NaTlWF₆ (#163) / r2SCAN+U / energy above hull: 31 meV/atom / density: 5.21 g/cm³
KLiY2Te4 (Cmcm) / r2SCAN+rVV10 / formation energy: -1.57 eV/atom